Computed values

With PBEsol ΔSCF on r²SCAN+rVV10 geometries, we obtain for a surface Si atom (bonded to H and 3 O; 3.5 Å below the adsorbate-free surface's top heavy atom) beside reacted SiH3(NiPr2) (split into C6H16NSi (on O) and H (on Si)) on a-SiO₂ (4.1 OH/nm²) (adsorption density 0.69 nm⁻²) (remark: its lab check passed, but had no case like this; one small patch, and a learned potential made the glass; the surface is metastable, as it has a lower form; other products may be lower) a binding energy E_b of the silicon 2p3/2 level with respect to the vacuum level of the surface without adsorbates (calibrated to one measured line) of 108.03 eV and a Si 2p3/2 chemical shift referenced to the substrate's own Si 2p3/2 line of -0.56 eV.
Calculations on a Si atom (in SiH3; bonded to 3 H, and to Si of the surface) of reacted SiH4 (split into SiH3 (on Si) and H (on Si)) on unpassivated silicon (100) in the p(2×2) tilted-dimer structure (adsorption density 0.85 nm⁻²) with HSE06 ΔSCF on r²SCAN+rVV10 geometries (remark: its lab check passed, but had no case like this; other products may be lower) yield a binding energy E_b of the silicon 2p3/2 level with respect to the vacuum level of the surface without adsorbates (calibrated to one measured line) of 105.29 eV and a Si 2p3/2 chemical shift referenced to the substrate's own Si 2p3/2 line of 1.00 eV.